First-principles data

the gas-phase dissociative ionization e⁻ + POBr2 → PBr2 + O⁺ + 2 e⁻ by r²SCAN-D4//ωB97X-D3(BJ) (remark: not checked against measurements) -> thermochemical threshold energy at 0 K 18.71 eV
the gas-phase dissociative electron attachment e⁻ + InF2(NH2) → InF2⁻ + NH2 by r²SCAN-D4//ωB97X-D3(BJ) (remark: not checked against measurements) -> thermochemical threshold energy at 0 K -0.39 eV
the gas-phase dissociative electron attachment e⁻ + IrMeCl → IrCl + CH3⁻ by PBE0-D3(BJ)//ωB97X-D3(BJ) (remark: not checked against measurements; a ground state's spin is unsure) -> thermochemical threshold energy at 0 K 2.76 eV
gas-phase ion-pair formation e⁻ + MoCp(CO)2 → Mo(CO)2⁺ + Cp⁻ + e⁻ by r²SCAN-D4//ωB97X-D3(BJ) (remark: not checked against measurements) -> thermochemical threshold energy at 0 K 9.84 eV
gas-phase dissociative electron attachment e⁻ + TeH(OSiMe3) → Te(OSiMe3)⁻ + H by B2GP-PLYP-D3(BJ)//ωB97X-D3(BJ) (remark: not checked against measurements) -> thermochemical threshold energy at 0 K 0.54 eV
dissociative electron attachment to gas-phase GaF₂(OH) forming OH⁻ and GaF₂ by r²SCAN-D4//ωB97X-D3(BJ) (remark: not checked against measurements) -> thermochemical threshold energy at 0 K 2.45 eV
dissociative electron attachment to gas-phase InCl₂(NiPr₂) forming NiPr₂⁻ and InCl₂ by PBE0-D3(BJ)//ωB97X-D3(BJ) (remark: not checked against measurements) -> thermochemical threshold energy at 0 K 1.64 eV
gas-phase dissociative ionization e⁻ + HfCpF2 → HfF2 + Cp⁺ + 2 e⁻ by r²SCAN-D4//ωB97X-D3(BJ) (remark: not checked against measurements; the spin-orbit correction may lower a closed shell slightly too much) -> thermochemical threshold energy at 0 K 12.62 eV